Computed values

Cs2SrCaH6 (Fm-3m) / PET-MAD-S 1.6 (machine-learned potential) / bulk modulus B<sub>0</sub>: 21 GPa
cubic ScZnIn (F-43m) / HSE06 / bulk modulus B<sub>0</sub>: 71 GPa
Zr8Pd (I4/mmm) / PBEsol / bulk modulus B<sub>0</sub>: 105 GPa
monoclinic Rb<sub>6</sub>Cl<sub>2</sub>I<sub>3</sub>Br (C2) / MACE-MPA-0 (machine-learned potential) / bulk modulus B<sub>0</sub>: 12 GPa
Cd2Al2Se5 (P-3m1) / SevenNet-l3i5+D3(BJ) (machine-learned potential) / bulk modulus B<sub>0</sub>: 40 GPa
tetragonal CsInTe<sub>2</sub> (I-4m2) / PBEsol / bulk modulus B<sub>0</sub>: 23 GPa
monoclinic B<sub>2</sub>AlInPAs<sub>3</sub> (Cm) / SevenNet-0 (machine-learned potential) / bulk modulus B<sub>0</sub>: 68 GPa
monoclinic Cd<sub>2</sub>Sn<sub>2</sub>PSb<sub>3</sub> (C2) / PET-OMat-S (machine-learned potential) / bulk modulus B<sub>0</sub>: 38 GPa
tetragonal Ti<sub>3</sub>NbV<sub>2</sub>Bi<sub>2</sub> (I4mm) / PBEsol / bulk modulus B<sub>0</sub>: 133 GPa
RuRhGaGe (F-43m) / PBEsol / bulk modulus B<sub>0</sub>: 221 GPa
tetragonal YNi<sub>2</sub>GeSb (I4mm) / PBEsol / bulk modulus B<sub>0</sub>: 118 GPa
trigonal CsCdBiCl<sub>6</sub> (P312) / PET-OMAD-S (machine-learned potential) / bulk modulus B<sub>0</sub>: 13 GPa
cubic Pt<sub>4</sub>Mg<sub>3</sub>In<sub>5</sub> (P-43m) / PBEsol / bulk modulus B<sub>0</sub>: 96 GPa
cubic MgTiAuPt (F-43m) / MACE-MPA-0 (machine-learned potential) / bulk modulus B<sub>0</sub>: 128 GPa
orthorhombic CsCu<sub>2</sub>F<sub>3</sub> (Immm) / HSE06 / bulk modulus B<sub>0</sub>: 28 GPa
trigonal Cu<sub>2</sub>Al<sub>3</sub> (P-3m1) / PBEsol / bulk modulus B<sub>0</sub>: 112 GPa
monoclinic Cu<sub>2</sub>NiPbO<sub>4</sub> (P2/m) / PET-OMat-S (machine-learned potential) (remark: not the ground state) / bulk modulus B<sub>0</sub>: 104 GPa
monoclinic Bi<sub>4</sub>Te<sub>4</sub>SeS (P2/m) / HSE06+D3(BJ) / bulk modulus B<sub>0</sub>: 43 GPa
tetragonal HfZrInAl (P4mm) / PBEsol / bulk modulus B<sub>0</sub>: 109 GPa
monoclinic Cu<sub>2</sub>InScO<sub>4</sub> (P2/m) / r²SCAN / bulk modulus B<sub>0</sub>: 141 GPa
rhombohedral KAgF<sub>6</sub> (R-3m) / LDA / bulk modulus B<sub>0</sub>: 32 GPa
rhombohedral CaZn<sub>2</sub>SeO<sub>6</sub> (R3) / MACE-MPA-0+D3(BJ) (machine-learned potential) / bulk modulus B<sub>0</sub>: 139 GPa
Rb2PbAs2 (Ibam) / PBEsol / bulk modulus B<sub>0</sub>: 18 GPa
SrCd4 (I4/mmm) / HSE06 / bulk modulus B<sub>0</sub>: 37 GPa
hexagonal La<sub>2</sub>LuScO<sub>6</sub> (P-6m2) / MACE-MPA-0 (machine-learned potential) / bulk modulus B<sub>0</sub>: 102 GPa
trigonal LaMgAg<sub>2</sub>In<sub>2</sub> (P-3m1) / HISS / bulk modulus B<sub>0</sub>: 62 GPa
monoclinic SnZr<sub>2</sub>Se<sub>3</sub>Te<sub>3</sub> (Cm) / rVV10 / bulk modulus B<sub>0</sub>: 29 GPa
trigonal Li<sub>2</sub>SrS<sub>2</sub> (P-3m1) / PET-OMat-S (machine-learned potential) / bulk modulus B<sub>0</sub>: 44 GPa
tetragonal HfRuTiSi<sub>2</sub> (I-4m2) / r²SCAN / bulk modulus B<sub>0</sub>: 179 GPa
tetragonal Cs<sub>2</sub>SnCl<sub>4</sub>IBr (I4mm) / PET-OMAD-S (machine-learned potential) / bulk modulus B<sub>0</sub>: 11 GPa
tetragonal CuHg<sub>2</sub>AlS<sub>4</sub> (I-4) / PBEsol / bulk modulus B<sub>0</sub>: 73 GPa
cubic NbRh<sub>2</sub> (Fd-3m) / PBEsol / bulk modulus B<sub>0</sub>: 262 GPa